First-principles data

formula	space group	functional	remark	enthalpy of mixing ΔH_mix from the Pm-3m end members WO3 and WSe3 [meV atom⁻¹]
W2Se5O	I4/mmm	HSE06	doubtful: the cell and its end members may not have kept one structure	67.89